Calculated properties

At the r²SCAN+rVV10 level, a (100)-oriented KVH$_3$ surface (Pm$\bar{3}$m, cubic) shows a surface energy per unit area of 0.8 J m⁻².

At the r²SCAN level, a (210)-oriented Tb$_3$SnB surface (Pm$\bar{3}$m, cubic) shows a surface energy per unit area of 1.4 J m⁻².

At the r²SCAN level, a (100)-oriented Li$_{14}$MgF$_{16}$ surface (I4/mmm, tetragonal) shows a surface energy per unit area of 0.5 J m⁻².

According to r²SCAN, a (11$\bar{2}$6)-oriented Ti$_3$N$_2$ surface (R$\bar{3}$c, rhombohedral) has a surface energy per unit area of 2.5 J m⁻².

According to r²SCAN, the (101) surface of BaCdPF (P4/nmm) has a surface energy per unit area of 0.7 J m⁻².

At the r²SCAN level, a (10$\bar{1}$4)-oriented MoFe$_3$Al$_6$Si$_2$ surface (R$\bar{3}$m, rhombohedral) shows a surface energy per unit area of 1.7 J m⁻².

At the r²SCAN+rVV10 level, the (111) surface of Ca2SnS4 (Pbam) shows a surface energy per unit area of 0.6 J m⁻².

According to r²SCAN, the (211) surface of Mn2CuGa (Fm-3m) has a surface energy per unit area of 1.4 J m⁻².

According to r²SCAN, a (20$\bar{1}$)-oriented Zr$_4$PtSi$_4$ surface (C2/m, monoclinic) has a surface energy per unit area of 1.9 J m⁻².

At the r²SCAN level, the (131) surface of NbV2S (Cmcm) shows a surface energy per unit area of 2.0 J m⁻².

According to r²SCAN, a (114)-oriented Zr$_2$Ir$_3$Pt$_3$ surface (P4mm, tetragonal) has a surface energy per unit area of 2.3 J m⁻².

According to r²SCAN+U, a (100)-oriented R-manganese dioxide surface has a surface energy per unit area of 0.9 J m⁻².

At the r²SCAN level, a (311)-oriented CuTi$_2$Te$_4$ surface (Fd$\bar{3}$m, cubic) shows a surface energy per unit area of 0.5 J m⁻².

According to r²SCAN, a (221)-oriented Sc$_5$Co$_8$Sn$_3$ surface (Pm$\bar{3}$m, cubic) has a surface energy per unit area of 1.9 J m⁻².

According to r²SCAN+rVV10, the (102) surface of AuAs3 (I-42d) has a surface energy per unit area of 0.4 J m⁻².

At the r²SCAN level, the (114) surface of D022 VPd3 (I4/mmm) shows a surface energy per unit area of 1.9 J m⁻².